Simulation summary

Task: estimate the BEEF-vdW result for platinum digermanide (PtGe2) (Fm-3m, No. 225) (on the lattice of PtSn2).
Answer: electronic DOS in a window of about ±0.2 eV centered on the Fermi energy 0.598 states/eV per atom

Q: What does rSCAN give for BGaP2 (P-4m2, No. 115) (+1.2% biaxial strain in the (110) plane)?
A: The E(ε) − E(0) is 3.170 meV atom⁻¹ and the avg. in-plane stress (+ = tension) is 2.718 GPa.

Q: What does r²SCAN+SOC give for Mg2Pd (I4/mmm, No. 139) (on the lattice of Ti2Pd)?
A: The electronic DOS in a window of about ±0.2 eV centered on the Fermi energy is 0.318 states/eV per atom and the ⟨vF⟩ is 8.828 10⁵ m/s.

Task: estimate the r²SCAN+SOC result for Cu3InY2 (Cm, No. 8).
Answer: cell volume per atom 19.5 Å³ per atom

Task: estimate the r2SCAN result for AsS2Sc3 (C2/m, No. 12).
Answer: cell volume per atom 18.6 Å³ per atom

Task: estimate the PBEsol result for CsH2I (Pmmn) (+1.6% biaxial strain in the (001) plane) (remark: without LO-TO splitting).
Answer: top zone-centre optical mode 4067 cm-1

Q: What does LAK give for Cl6HgNa2Pb (R3, No. 146)?
A: The cell volume per atom is 26.9 Å³ per atom.

Task: estimate the r2SCAN result for ordered P2Se0.5Te2.5 (C2/m, No. 12).
Answer: cell volume per atom 26.4 Å³ per atom

Task: estimate the r2SCAN result for InGa2P3 (I-4m2) (-1.2% biaxial strain in the (001) plane).
Answer: lattice parameter a 3.902 Å, lattice parameter c 17.08 Å, theoretical density 4.433 g/cm³, average nearest-neighbour interatomic distance 2.390 Å, shortest In–X distance (X in the first shell) 2.515 Å and longest In–X distance (X = first-shell neighbor) 2.515 Å

Q: What does PET-MAD-S 1.6 (machine-learned potential) give for Al2Pd2Sc (C2/m, No. 12) (remark: without LO-TO splitting)?
A: The top zone-centre optical mode is 350 cm-1.

Q: What does PBEsol give for molybdenum triboride (MoB3) (R-3m, No. 166)?
A: The cell volume per atom is 9.0 Å³ per atom.

Q: What does PET-OMat-S (machine-learned potential) give for cobalt digermanide (CoGe2) (I4/mcm, No. 140)?
A: The ΔEf is -0.13 eV atom⁻¹.

Experiment gives unstrained SiO2 (quartz, P3121) a refractive index of 1.553 (at 589.3 nm, 293 K). Experiment gives unstrained SiO2 (α-quartz, P3121) an exciton binding energy of 0.6 eV (single crystal, approximate, absorption edge minus first exciton peak).
Q: What does HSE06+BSE give for alpha-quartz silica (P3221, No. 154) (+0.5% uniaxial strain along [0001])?
A: The lowest direct exciton binding energy is 1.152 eV and the real part of the complex refractive index at 589 nm with excitonic effects is 1.600.

Q: What does DSH give for monocalcium aluminate (CaAl2O4) (P21/m, No. 11) (+0.8% biaxial strain in the (001) plane)?
A: The calculated energy band gap is 8.75 eV.

Task: estimate the evGW@r²SCAN result for ordered Cs0.5Rb2.5AuBr2 (C2/m, No. 12).
Answer: calculated energy band gap 6.00 eV

Q: What does SOGGA give for CsNdS2 (P63/mmc)?
A: The calculated energy band gap is 0.00 eV.